First-principles data

Within r2SCAN, a Zn atom (with a share of the trapped electrons; neighbours O at 1.95, 1.96 and 2.10 Å; nearest metal In at 2.49 Å; 3.08 Å from the defect) at interstitial H (charge -1; as a hydroxyl; nearest metals Ga at 2.3 Å, Zn at 2.5 Å, Zn at 2.6 Å, In at 3.0 Å and Zn at 3.1 Å) in InGaZnO₄ quenched into the amorphous state at 3 K ps⁻¹ (remark: a learned potential made the glass; it may ionize in a larger cell; metals trap two of the electrons, and in HSE06 such forms are almost never as stable as charge +1) is found to have a gain of s electrons in the atom's sphere (relative to the same atom without the defect) of 0.06.